Crystal, Symmetry, Method, Remark, Energy relative to the composition-weighted average of BaO and BaTe in their Fm-3m forms [meV per atom]
Ba4TeO3, #221, TPSS, doubtful: it includes the strain energy of another functional's geometry, 534.8
Ba2TeO, P4/mmm, HSE06, doubtful: it includes the strain energy of another functional's geometry, 553.5